Computed values

NiGe, (100) film, about 8 Å thick, with Si for the outermost Ge / LDA / work function Φ: 4.98 eV
tantalum monocarbide, film with its surfaces parallel to the (110) planes, about 8 Å thick, with Zr for the outermost Ta / PBEsol / work function Φ: 3.21 eV
Al6CuIrMo (100) surface in No. 107, 8.0 Å film / r2SCAN / work function Φ: 4.40 eV
NiCoSi2 (110) surface in No. 25, 6.5 Å film / LDA / work function Φ: 5.04 eV
rhenium ditelluride (110) surface in No. 205, 9.2 Å film / PBE / work function Φ: 4.49 eV
AuAgSSe (11-20) surface in No. 160, 8.0 Å film / LDA / work function Φ: 5.96 eV
In2ScYN4 (010) surface in No. 12, 5.0 Å film / PBE / work function Φ: 3.80 eV
TiSiGe (100) surface in No. 12, 6.9 Å film / r2SCAN / work function Φ: 4.20 eV
D03 Fe3Ga in Fm-3m, (110) surface, 4.0 Å film / PBEsol / work function Φ: 4.66 eV
Sn6CuAu5 (10-10) surface in No. 164, 3.8 Å film / optB88-vdW / work function Φ: 4.39 eV
NiPtGeSi (010) surface in No. 26, 11.8 Å film / PBE / work function Φ: 4.49 eV
CdHf2 (001) surface in No. 139, 13.7 Å film / r2SCAN+rVV10 / work function Φ: 4.35 eV
Sn2AsI in R-3m, (11-20) surface, 6.4 Å film / LDA / work function Φ: 4.56 eV
Ga2Ca, film with its surfaces parallel to the (10-10) planes, about 8 Å thick / LDA / work function Φ: 4.68 eV
LiFeAs in P4/nmm, (100) surface, 5.6 Å film / LDA (remark: doubtful) / work function Φ: 4.37 eV
AuPd, film with its surfaces parallel to the (001) planes, about 12 Å thick ({111} on the underlying cubic axes) / PBEsol / work function Φ: 5.42 eV
rock-salt zirconium mononitride (001) surface in No. 225, 18.2 Å film / PBEsol / work function Φ: 2.34 eV; vs measured: ZrN (Fm-3m): work function = 3.9 eV
rock-salt cadmium(II) sulfide (001) surface in No. 225, 13.5 Å film / PBE (remark: doubtful) / work function Φ: 5.03 eV; vs measured: CdS (P63mc): work function = 4.7 eV
MoW2Si6 (100) surface in No. 12, 5.9 Å film / LDA / work function Φ: 4.97 eV
CdCu2La2 (100) surface in No. 65, 4.3 Å film / PBE / work function Φ: 3.06 eV
rock-salt YBi in Fm-3m, (001) surface, 15.6 Å film / PBE / work function Φ: 4.01 eV
InMo3Te3 (0001) surface in No. 176, 4.6 Å film / PBE / work function Φ: 4.56 eV
Al4ZnPd (100) surface in No. 97, 6.2 Å film / PBE / work function Φ: 4.40 eV
tungsten(IV) oxide, film with its surfaces parallel to the (100) planes, about 10 Å thick / PBEsol / work function Φ: 5.94 eV